{"compound": "Al4P2AsSb", "space_group": "R3m", "system": "Ge substituting for Sb, 1 in 4", "method": "DFT-LDA", "remark": "doubtful: the moment doesn't fit the electron count, so bands are partly filled on this k-mesh", "calculated electronic gap between occupied and empty levels [eV]": 0.000}
{"compound": "Ba₄Ti₂PtO₁₀", "space_group": "Cmce", "system": "barium-site potassium (KBa) (9-fold site), 1 out of 8", "method": "PBE0", "remark": "doubtful: the result may have an error that comes from the set-up or the analysis", "calculated electronic gap between occupied and empty levels [eV]": 0.000}
{"compound": "Cd5HgSe2Te4", "space_group": "P3m1", "system": "Cl substituting for Se (site 2 of 2), 1 in 6", "method": "DFT (PBE)", "remark": "doubtful: the moment doesn't fit the electron count, so bands are partly filled on this k-mesh", "calculated electronic gap between occupied and empty levels [eV]": 0.000}
{"compound": "iridium monosilicide", "space_group": "P2₁3", "system": "iridium-site iron (FeIr), 1 out of 16", "method": "r2SCAN meta-GGA", "calculated electronic gap between occupied and empty levels [eV]": 0.000}
{"compound": "Sb₂STe₂", "space_group": "P1", "system": "neutral antimony on the sulfur site (SbS) (site 1 of 3), 30-atom supercell", "method": "PBE+D3(BJ)", "calculated electronic gap between occupied and empty levels [eV]": 0.000}
{"compound": "thallium bismuth selenide", "space_group": "R3̄m", "system": "+2% biaxial strain in the (0001) plane, indexed on the ordered cell", "method": "DFT (PBE)", "remark": "doubtful: the k-points may have missed a band edge, or a crossing of bands", "calculated electronic gap between occupied and empty levels [eV]": 0.053}
{"compound": "graphite (carbon)", "space_group": "P6₃/mmc", "system": "neutral hydrogen at an interstitial site (Hᵢ), 36-atom supercell", "method": "rev-vdW-DF2", "remark": "doubtful: the moment doesn't fit the electron count, so bands are partly filled on this k-mesh", "calculated electronic gap between occupied and empty levels [eV]": 0.000}
{"compound": "ordered Mo₀.₅W₀.₅Te₂", "space_group": "C2/m", "system": "molybdenum-site indium (InMo), 1 out of 4", "method": "rVV10", "calculated electronic gap between occupied and empty levels [eV]": 0.000}